amorphous Zr21.8Al7.6Si2.8Hf2.4O65.4
functional: r2SCAN+rVV10
remark: a learned potential made the glass; this method failed its lab check; its conductivities tend to be low
Allen-Feldman thermal conductivity at 300 K: 0.996 W/(m K)
thermal diffusivity at 300 K: 0.404 mm²/s

amorphous La$_{0.61}$Al$_{0.39}$O$_{1.186}$N$_{0.209}$
functional: r2SCAN+rVV10
remark: a learned potential made the glass; this method failed its lab check; its conductivities tend to be low
Allen-Feldman thermal conductivity at 300 K: 0.750 W/(m K)
thermal diffusivity at 300 K: 0.357 mm²/s

amorphous Si0.247C0.753:H (7 at.% H, mass density 2.629 g cm⁻³)
functional: r2SCAN+rVV10
remark: a learned potential made the glass; this method failed its lab check; its conductivities tend to be low
Allen-Feldman thermal conductivity at 300 K: 1.14 W/(m K)
thermal diffusivity at 300 K: 0.567 mm²/s

amorphous IZO (In:Zn = 60:40)
functional: r2SCAN+rVV10
remark: a learned potential made the glass; this method failed its lab check; its conductivities tend to be low
Allen-Feldman thermal conductivity at 300 K: 0.774 W/(m K)
thermal diffusivity at 300 K: 0.302 mm²/s